Task: estimate the r2SCAN result for a S_Se center (next to 4 Zn) in CdSe2TeZn2 (Cm) (1 in every 12 substituted).
Answer: lattice parameter a 13.88 angstrom, cell parameter along the b axis 4.205 angstrom, cell parameter along the c axis 11.98 angstrom, average distance from the impurity site to the 4 nearest atoms 2.392 angstrom and ΔV/V (per-atom volumes) -0.791 %

Q: What does r2SCAN give for In2STe2(100) (Imm2) (8.7 Å thick film)?
A: The E_vac − E_VBM is 5.73 eV.

Task: estimate the HSE06 result for a Sc_Hf center in CuHfNi2 (I4/mmm) (1 in every 8 substituted).
Answer: electronic DOS in a window of about ±0.4 eV centered on the Fermi energy 0.303 states/eV per atom

Q: What does v2-sregTM give for Ni2AlO4 (I41/amd)?
A: The electronic DOS in a window of about ±0.4 eV centered on the Fermi energy is 0.435 states/eV per atom, the near-EF spin polarization is 96.43 % and the largest local spin magnetic moment μ_spin is 1.294 μ_B.

Task: estimate the PET-MAD-S 1.6 (machine-learned potential) result for V4ZnC2S (P-6m2).
Answer: modulus of rigidity (Hill average) 104.0 GPa, Young's modulus (Voigt–Reuss–Hill average) 253.2 GPa, C11 292.2 GPa, C12 69.75 GPa, C13 99.39 GPa and C33 224.3 GPa

Task: estimate the MACE-MPA-0 (machine-learned potential) result for Ag2Cu3 (P4/mmm).
Answer: volume 14.5 Å3/atom

Task: estimate the r2SCAN result for the (010) surface of Au3GeSb (P-1) (18.7 Å film) (remark: doubtful).
Answer: electronic DOS in a window of about ±0.2 eV centered on the Fermi energy 0.373 states/eV per atom

Q: What does MACE-MPA-0 (machine-learned potential) give for a neutral V_Mo center (next to 5 S and 1 Se) in Mo3NbS7Se (Cm) (24-atom cell, chemical potentials of the pure elements) (remark: doubtful: it includes the strain energy of another functional's geometry)?
A: The formation energy E_f is 5.22 eV.